C14H12F2N6O2S (P-1); r2SCAN+rVV10; formation energy -0.18 eV atom⁻¹
Ca₂MgS₄Sc (P2/m); r2SCAN; unscreened Drude plasma frequency ħω_p 3.20 eV; smallest eigenvalue of the unscreened plasma frequency tensor 2.90 eV; lowest plasmon excitation energy 1.50 eV; extent of the optically clear region above the plasmon energy 2.36 eV; solar absorptance α_s (opaque) 72 %; fraction of daylight transmitted by a 10-nm-thick film 90 %
InPdSb (F4̄3m); r2SCAN; modulus of elasticity in shear 23.7 GPa; modulus of elasticity 65.4 GPa; ν 0.38; density ρ 8.40 g/cm³; bulk modulus B 91.4 GPa; universal anisotropy 0.01
FKNb₂O₆Sr (Immm); r2SCAN + spin-orbit coupling; spin splitting of the valence band 0.00 meV; spin-splitting parameter α of the valence band 0.00 eV Å; spin-splitting energy ΔE (CB) 0.00 meV; CB spin-splitting coefficient α 0.00 eV Å
Sb₁₁Sn (P3m1); r2SCAN+rVV10; average partial charge on tin by Bader partitioning 0.26 e; average partial charge on antimony by Bader partitioning -0.02 e
Ru₃Sc₂Y (P4/mmm); r2SCAN; second-order elastic constant C11 245 GPa; second-order elastic constant C12 84.8 GPa; second-order elastic constant C13 85.8 GPa; second-order elastic constant C33 250 GPa; second-order elastic constant C44 40.3 GPa; second-order elastic constant C66 39.2 GPa
Ba₂O₆PrW (C2/m); r2SCAN+U; effective mass of electrons at an angle of 3° to the normal of the (100) plane 0.54 m_e; m_e* at 3° from c 1.1 m_e; effective mass of electrons along the crystallographic b axis 1.1 m_e
Ni₃PtY₄ (Pm); r2SCAN (remark: metallic, and in good metals electrons carry most of the heat); Pugh's ductility index (B/G) 3.81; speed of longitudinal sound waves 4.01 km s⁻¹; sound velocity v_T (shear mode) 1.77 km s⁻¹; v_m 1.99 km s⁻¹; θ_D 216 K; κ_min 0.56 W/m·K
Al₂Si₂Yb (P3̄m1); r2SCAN; real part of the dielectric function at 633 nm 12; optical dielectric constant (imaginary part, 633 nm) 13
Ru₆Ti₅W (Immm); r2SCAN; V/N 14.5 Å^3/atom
La3GaO (C2/m); r2SCAN+rVV10; ω_p 1.20 eV; root-mean-square Fermi velocity 1.97 ×10⁵ m/s; resistivity–mean free path product (ρλ) 72.5 ×10⁻¹⁶ Ω m²; lowest Drude plasma frequency 0.44 eV; ħω_p (max) 1.79 eV; figure of merit ρλ along the optimal transport axis 33.7 ×10⁻¹⁶ Ω m²
AcNaO₈W₂ (I4̄); r2SCAN; average Bader volume per Na atom 9.0 Å3; average Bader volume per Ac atom 20.8 Å3; average Bader volume per W atom 10.4 Å3; average Bader volume per O atom 15.6 Å3
H₉RaRe (P6₃/mmc); r2SCAN + spin-orbit coupling; spin splitting of the valence band 0.00 meV; spin-splitting parameter α of the valence band 0.00 eV Å; spin-splitting energy ΔE (CB) 0.00 meV; CB spin-splitting coefficient α 0.00 eV Å
AsNiO₄ (I4₁md); r2SCAN+U; hole effective mass in the ab plane 3.3 m_e; c-axis hole effective mass 3.1 m_e
IrRhTa (P6₃/mmc); r2SCAN; second-order elastic constant C11 491 GPa; second-order elastic constant C12 266 GPa; second-order elastic constant C13 161 GPa; second-order elastic constant C33 521 GPa; second-order elastic constant C44 79.6 GPa
LaPdSb (F4̄3m); r2SCAN + spin-orbit coupling; depth of the split-off band below the valence-band maximum 0.30 eV; spin splitting of the valence band 0.00 meV; spin-splitting energy ΔE (CB) 3 meV
AlLi₄MgPt₂ (P4̄m2); r2SCAN; L* value 90; a* -3; b* coordinate in CIELAB colour space 13; chroma C* 13
FeGaIrMn (F4̄3m); r2SCAN; interband contribution to ε_2 at 3 eV 20; interband contribution to ε_2 at 5 eV 8.6
CaN₂Ti (P4/nmm); r2SCAN + spin-orbit coupling; spin splitting of the valence band 0.00 meV; spin-splitting parameter α of the valence band 0.00 eV Å; spin-splitting energy ΔE (CB) 0.00 meV; CB spin-splitting coefficient α 0.00 eV Å
CsRbMgSn (Amm2); r2SCAN; principal EFG component V_zz at the Cs site -4.70 ×10²¹ V/m²; electric field gradient asymmetry η at the cesium nucleus 0.25; Cs NQCC (absolute value) 0.390 MHz; highest Cs NQR frequency 0.083 MHz; principal EFG component V_zz at the Rb site -2.48 ×10²¹ V/m²; electric field gradient asymmetry η at the rubidium nucleus 0.29
MgIr8 (I4/mmm); r2SCAN; calculated electronic band gap 0.00 eV
H₆LaNaSr (P3); r2SCAN; energy separation between the two highest valence bands 0.00 eV
La4IrS3 (I4/mmm); r2SCAN+rVV10; closest La–Ir contact distance 2.79 Å; closest La–S contact distance 2.92 Å
Hg₂MgS₃ (Imm2); HSE06; calculated direct gap E_g^dir 1.54 eV; calculated E_g^SOC 1.53 eV; calculated lowest direct energy gap with spin–orbit effects 1.53 eV
Ta2O3(SO3)2 (P21/c); r2SCAN; atomisation energy per atom including spin-orbit effects 5.75 eV atom⁻¹
C₆H₅ClN₂O₂ (P1̄); r2SCAN+rVV10 shifted to the HSE06 gap; calculated offset of the absorption onset above the band gap 0.01 eV; energy at which direct absorption first reaches 10 per micrometre 2.81 eV; direct absorption coefficient at 589 nm 0.00 per μm; ideal solar cell efficiency for a 0.5 μm thick absorber with direct absorption only 6.0 %
EuSe₃Sr₂ (P3̄m1); HSE06; calculated electronic band gap 1.47 eV
CuIrSn₂ (P3̄m1); r2SCAN; calculated electronic band gap 0.00 eV
SrLaPt2In4 (Amm2); r2SCAN; calculated electronic band gap 0.00 eV
La6Sn3O2 (I4/mmm); r2SCAN; optical reflectivity R at 450 nm 42 %; optical reflectivity R at 550 nm 39 %; optical reflectivity R at 633 nm 41 %; optical reflectivity R at 650 nm 42 %
N₂PSnTi₄ (P6̄m2); r2SCAN; calculated electronic band gap 0.00 eV
Nb₂V₂W₃ (C2/m); r2SCAN; formation energy -0.01 eV atom⁻¹